Calculated properties

clean TiN(100) surface, reaction WCl5 → WCl4* + Cl*, A = 1.16 nm², P = 10 Pa
functional: transition-state theory on r2SCAN+rVV10
remark: this method missed its lab check on sticking probabilities; the product can fall back, so it assumes a further step that takes 1 s
log10 of the net rate per site in s⁻¹ at 150 °C, ignoring competing reactions: 1.2
log10 of the net rate per site in s⁻¹ at 250 °C, ignoring competing reactions: 1.2
log10 of the net rate per site in s⁻¹ at 350 °C, ignoring competing reactions: 1.0
log10 of the net rate per site in s⁻¹ at 450 °C, ignoring competing reactions: 1.0

amorphous WO3 with an OH density of 4.1 nm⁻², as a model of native W oxide, reaction O-[C4H13NSi]* + MoO2Cl2 → O-MoOCl2(O[C4H13NSi])* at a full inhibitor layer of bis(dimethylamino)dimethylsilane (bound by SiMe2(NMe2)2 + 2 H* → SiC4H13N* + C2H7N; 2.0 per nm²), less one molecule per cell,, A = 1.46 nm², P = 10 Pa
functional: transition-state theory on rev-vdW-DF2//r2SCAN+rVV10
remark: not checked against measurements; one patch of a glass that a learned potential made; the product can fall back, so it assumes a further step that takes 1 s; with estimated vibrations
log10 of the net rate per site in s⁻¹ at 250 °C, ignoring competing reactions: -13.2
log10 of the net rate per site in s⁻¹ at 400 °C, ignoring competing reactions: -13.4
log10 of the net rate per site in s⁻¹ at 550 °C, ignoring competing reactions: -13.5